As measured, unstrained Lu (P63/mmc) has an electron–phonon coupling constant of 0.31. At the r²SCAN level, Lu in P63/mmc (+3% biaxial strain in the (11-20) plane, other dimensions held) shows a lowest optical phonon at the zone centre (negative if imaginary) of 63.69 cm⁻¹, an electron-phonon coupling constant λ of 0.678 and an electrons' mean free path at 300 K of 2.122 nm. At the r²SCAN level, BaMg2SeS2 in Immm (+3% uniaxial strain along [001]) shows an energy relative to the unstrained cell of 5.396 meV/atom and a uniaxial stress, positive in tension of 2.318 GPa. At the GGA-PBEsol level, tetragonal TlLi2PO4 in I-42m (-1% uniaxial strain along [100]) shows an energy relative to the unstrained cell of 0.231 meV/atom and a uniaxial stress, positive in tension of -0.501 GPa. At the B1WC level, tetragonal Ba2SH2 in I4/mmm shows a volume of 21.8 Å³ per atom. At the SevenNet-l3i5 (machine-learned potential) level, orthorhombic ordered Al0.25In0.75O in Amm2 shows a transverse speed of sound in a polycrystal of 1.944 km/s and an elastic Debye temperature of 250.0 K. At the DFT-LDA level, Ga2SiSe in I-42d (+1% biaxial strain in the (100) plane, other dimensions held) shows a calculated band gap of 0.82 eV. According to HSE, LaLu3O6 in R3 has a calculated smallest direct gap of 5.782 eV. At the r²SCAN level, Fr2RbBiH6 in Fm-3m shows a hole mass (harmonic mean over directions) of 1.149 m_e and a highest zone-centre vibration of the computed cell of 1221 cm⁻¹. At the HSE level, hexagonal Zn4PdHf in P6/mmm (remark: doubtful: it includes the strain energy of another functional's geometry) shows a formation energy of -0.35 eV per atom. At the BEEF-vdW level, orthorhombic Zr2HfSc9 in Immm shows a density of states within about 0.4 eV of the Fermi level of 1.562 states/eV per atom and an energy of mixing from Sc3Zr and Sc3Hf in the I4/mmm structure of 0.161 meV/atom. At the HSE level, tetragonal CuZrMg2 in I4/mmm (remark: without LO-TO splitting) shows a highest zone-center phonon frequency of 263 cm⁻¹. At the GGA-PBEsol level, hexagonal SnAuLa in P63mc (+2% biaxial strain in the (0001) plane) shows an energy relative to the unstrained cell of 9.500 meV/atom and a mean in-plane stress, positive in tension of 2.982 GPa.